First-principles data

PBEsol predicts that nickel incorporated on the copper sublattice in strontium copper phosphide SrCuP (P63/mmc, hexagonal) (12.5% Ni substitution) has an a-axis lattice constant of 4.034 Å, a lattice parameter c of 8.493 Å, an avg. dopant–NN distance (3 neighbors) of 2.283 Å and a lattice volume change on a per-atom basis of -0.527 %.

PBE predicts that a neutral missing nitrogen atom (site 1 of 2) in Ti4CN3 (Cmmm, orthorhombic) (supercell of 32 atoms) has an average nearest-neighbor outward relaxation at the defect site of 0.071 Å and a maximum displacement of a host atom from its unrelaxed position of 0.078 Å.

rev-vdW-DF2 predicts that a neutral missing sulfur atom in ZrSSe (P3m1, trigonal) (supercell of 27 atoms) (remark: doubtful) has a net spin magnetisation per cell of 0.257 μB and a maximum local spin moment of 0.025 μB.

HSE06 gives the (110) facet of GaSb-I (17.3 Å thick layer) an ionization potential (IP) of 4.84 eV. When it is measured, the ionisation energy is 4.76 eV (single crystal, (110) face, photoelectric threshold).